DFT results

* C24H19NO5S [P1]: r²SCAN+rVV10 average QTAIM charge of C 0.13 e, average QTAIM charge of H 0.08 e, average QTAIM charge of O -0.96 e, average QTAIM charge of N -0.10 e, average QTAIM charge of S 0.34 e
* ZrTa3Fe8 [R3m]: r²SCAN average QTAIM charge of Zr 1.45 e, average QTAIM charge of Ta 0.76 e, average QTAIM charge of Fe -0.47 e
* LaNiAuGa2 [P4/nmm]: r²SCAN average QTAIM charge of La 1.56 e, average QTAIM charge of Ni -0.72 e, average QTAIM charge of Au -0.83 e, average QTAIM charge of Ga -0.01 e
* In5Sn2 [C2/m]: r²SCAN average QTAIM charge of In 0.06 e, average QTAIM charge of Sn -0.16 e
* Li2Nb4O11 [C2/m]: r²SCAN+rVV10 average QTAIM charge of Li 0.93 e, average QTAIM charge of Nb 2.79 e, average QTAIM charge of O -1.18 e
* BiNiO3 [P-1]: r²SCAN+U average QTAIM charge of Bi 2.22 e, average QTAIM charge of Ni 1.32 e, average QTAIM charge of O -1.18 e
* Sr2Sc4As3O2 [I4/mmm]: r²SCAN average QTAIM charge of Sr 1.37 e, average QTAIM charge of Sc 1.58 e, average QTAIM charge of As -2.02 e, average QTAIM charge of O -1.49 e
* SrNi4Sb2 [R-3m]: r²SCAN average QTAIM charge of Sr 1.35 e, average QTAIM charge of Ni -0.13 e, average QTAIM charge of Sb -0.42 e
* LiSrHoSe3 [C2/m]: r²SCAN+rVV10 average QTAIM charge of Li 0.89 e, average QTAIM charge of Sr 1.52 e, average QTAIM charge of Ho 1.89 e, average QTAIM charge of Se -1.43 e
* MgVO(PO4) [P-1]: r²SCAN+U average QTAIM charge of Mg 1.77 e, average QTAIM charge of V 2.00 e, average QTAIM charge of P 3.88 e, average QTAIM charge of O -1.53 e
* FeInO [P4/mmm]: r²SCAN+rVV10 average QTAIM charge of Fe 1.25 e, average QTAIM charge of In 0.07 e, average QTAIM charge of O -1.32 e
* VMnAs2 [P-3m1]: r²SCAN average QTAIM charge of V 1.16 e, average QTAIM charge of Mn 0.88 e, average QTAIM charge of As -1.02 e
* C17H14BrMnN2O4S [P-1]: r²SCAN+rVV10 average QTAIM charge of Br -0.58 e
* YbOsO3 [Cmcm]: r²SCAN average QTAIM charge of Yb 1.91 e, average QTAIM charge of Os 1.69 e, average QTAIM charge of O -1.20 e
* BaAuScSe2S [Cmcm]: r²SCAN average QTAIM charge of Ba 1.46 e, average QTAIM charge of Au -0.12 e, average QTAIM charge of Sc 1.84 e, average QTAIM charge of Se -1.06 e, average QTAIM charge of S -1.06 e
* Pt3Cu4 [R3]: r²SCAN average QTAIM charge of Pt -0.40 e, average QTAIM charge of Cu 0.30 e